Crystal & System & Method & Remark & Isotropic static electronic polarizability [Å^3] \\
\hline
gaseous As(CF3)3 & name: tris(trifluoromethyl)arsine & ωB97M-V without VV10//ωB97X-D3(BJ) & not checked against measurements & 11.4 \\
gaseous AlMe2(SiCl3) & name: dimethyl(trichlorosilyl)aluminium & ωB97M-V without VV10//ωB97X-D3(BJ) & not checked against measurements & 18.0 \\
gaseous Ni(CO)(N2) & name: carbonyl(dinitrogen)nickel & ωB97M-V without VV10//ωB97X-D3(BJ) & not checked against measurements & 9.82 \\
gaseous Ru(allyl)2(CO) & name: bis(allyl)(carbonyl)ruthenium & ωB97M-V without VV10//ωB97X-D3(BJ) & not checked against measurements & 18.1 \\
gaseous ZnCl(Me-amd) & name: chloro(N,N'-dimethylacetamidinato)zinc & ωB97M-V without VV10//ωB97X-D3(BJ) & not checked against measurements & 15.5 \\
gaseous SOI2 & name: diiodooxosulfur & ωB97M-V without VV10//ωB97X-D3(BJ) & not checked against measurements & 15.3 \\
gaseous SiCpH3 & name: (cyclopentadienyl)silane & ωB97M-V without VV10//ωB97X-D3(BJ) & not checked against measurements & 12.6 \\
gaseous GeH2Br & name: bromogermyl radical & ωB97M-V without VV10//ωB97X-D3(BJ) & not checked against measurements & 8.50 \\
gaseous TeO2Cl & name: chlorodioxotellurium & ωB97M-V without VV10//ωB97X-D3(BJ) & not checked against measurements & 9.11 \\
gaseous AsOF2 & name: difluorooxoarsenic & ωB97M-V without VV10//ωB97X-D3(BJ) & not checked against measurements & 5.45 \\
gaseous RuBr2(CO)2 & name: dibromodicarbonylruthenium & ωB97M-V without VV10//ωB97X-D3(BJ) & not checked against measurements & 17.0 \\
gaseous TiCl2(OEt) & name: dichloro(ethoxo)titanium & ωB97M-V without VV10//ωB97X-D3(BJ) & not checked against measurements & 14.0 \\
gaseous SnHF & name: fluorohydridotin & ωB97M-V without VV10//ωB97X-D3(BJ) & not checked against measurements & 6.35 \\
gaseous SiH3(dmp) & name: (3-dimethylaminopropyl)silane & ωB97M-V without VV10//ωB97X-D3(BJ) & not checked against measurements & 15.1 \\
gaseous GeH3(SiH3) & name: (silyl)germane & ωB97M-V without VV10//ωB97X-D3(BJ) & not checked against measurements & 9.74 \\
gaseous SiF(NMe2)2 & name: bis(dimethylamido)fluorosilicon & ωB97M-V without VV10//ωB97X-D3(BJ) & not checked against measurements & 14.8 \\
gaseous BH & name: boron monohydride & ωB97M-V without VV10//ωB97X-D3(BJ) & not checked against measurements & 3.45 \\
gaseous SiO(OH)2 & name: dihydroxooxosilicon & ωB97M-V without VV10//ωB97X-D3(BJ) & not checked against measurements & 5.14 \\
gaseous W(O)Me & name: methyloxotungsten & ωB97M-V without VV10//ωB97X-D3(BJ) & not checked against measurements & 9.52 \\
gaseous As(NH2)3 & name: triaminoarsine & ωB97M-V without VV10//ωB97X-D3(BJ) & not checked against measurements & 9.14 \\
gaseous ZnMe2(PMe3) & name: dimethyl(trimethylphosphine)zinc & ωB97M-V without VV10//ωB97X-D3(BJ) & not checked against measurements & 17.9 \\
gaseous Fe(O2CH) & name: (formato)iron & ωB97M-V without VV10//ωB97X-D3(BJ) & not checked against measurements; a ground state's spin is unsure & 8.83 \\
gaseous MoCl5(NHMe2) & name: pentachloro(dimethylamine)molybdenum & ωB97M-V without VV10//ωB97X-D3(BJ) & not checked against measurements & 23.7 \\
gaseous GeF2(NH2) & name: amidodifluorogermanium & ωB97M-V without VV10//ωB97X-D3(BJ) & not checked against measurements & 6.28 \\